Computed values

Within r²SCAN+rVV10, BaIr2Cu (space group No. 8) is found to have a density of states within about 0.4 eV of the Fermi energy of 0.814 states/eV per atom.